V_O with added N near the a-SiO$_2$/a-InGaZnO$_4$ interface, 3.3 angstroms inside the InGaZnO$_4$ (amorphous) from interface 1 by HSE (remark: one site in one model; includes a wider rearrangement of the stack; a lower structure may be missing; the passivant doesn't stay bonded at the defect; an unsure charge correction; not checked against measurements) -> passivation reaction energy (negative if exothermic) exchanging atoms with N2 molecules (Fermi level at mid-gap of amorphous InGaZnO4) -1.09 eV, passivation reaction energy (negative if exothermic) from NH3, releasing 3/2 H2 (Fermi level at mid-gap of amorphous InGaZnO4) 0.02 eV
near-interface V_O plus N for SiO$_2$ on Si(001) (interface model 3), at a depth of 0.3 Å in the Si from interface 1 by r²SCAN (remark: one site in one model; not checked against measurements) -> passivation reaction energy (negative if exothermic) exchanging atoms with N2 molecules (Fermi level at mid-gap of Si) -1.15 eV, passivation reaction energy (negative if exothermic) from NH3, releasing 3/2 H2 (Fermi level at mid-gap of Si) -0.16 eV
(V_O + N) complex near the SiO$_2$/Si$_{0.75}$Ge$_{0.25}$(001) interface with Si$_{0.75}$Ge$_{0.25}$ coherently strained to Si, d$_{int}$ = 0.3 Å (in Si$_{0.75}$Ge$_{0.25}$, from interface #1) by r²SCAN (remark: one site in one model; not checked against measurements) -> passivation reaction energy (negative if exothermic) exchanging atoms with N2 molecules (Fermi level at mid-gap of Si0.75Ge0.25) -1.46 eV, passivation reaction energy (negative if exothermic) from NH3, releasing 3/2 H2 (Fermi level at mid-gap of Si0.75Ge0.25) -0.47 eV
V_O with added N near the a-Al$_2$O$_3$/a-InGaZnO$_4$ interface, 1.4 angstroms inside the Al$_2$O$_3$ (amorphous) from interface 2 by HSE (remark: one site in one model; a nearby site is lower; a lower state of another sort isn't counted; a lower structure may be missing; the passivant doesn't stay bonded at the defect; includes a wider rearrangement of the stack; an unsure charge correction; not checked against measurements) -> passivation reaction energy (negative if exothermic) exchanging atoms with N2 molecules (Fermi level at mid-gap of amorphous InGaZnO4) 1.65 eV, passivation reaction energy (negative if exothermic) from NH3, releasing 3/2 H2 (Fermi level at mid-gap of amorphous InGaZnO4) 2.76 eV